Calculated properties

Compound & Symmetry & Case & Method & Heat of solution of oxygen on the carbon sublattice [eV] & Solution energy of O on the C site at saturation [eV] & Change in supercell volume on replacing one carbon atom with oxygen [Å3] \\
\hline
orthorhombic VMoC & Pnma & isolated O impurity & r²SCAN & -2.03 & 1.80 & -1.0 \\
Sc6Ti3C7 & P-31m & dilute O solute & r²SCAN & -7.11 & -0.26 & -2.9 \\
orthorhombic HfTaC & Pnma & isolated O impurity & r²SCAN & -4.70 & 0.95 & -2.9 \\
rhombohedral Sc$_4$Hf$_8$Ta$_4$C$_{15}$ & R$\bar{3}$m & isolated O impurity & r²SCAN & -5.69 & 1.05 & -1.0 \\
trigonal Sc$_3$Hf$_2$TiC$_4$ & P$\bar{3}$m1 & isolated O impurity & r²SCAN & -7.67 & -0.82 & -6.6 \\
ScHf3C4 & I4/m & dilute O solute & r²SCAN & -7.91 & -1.42 & -3.3 \\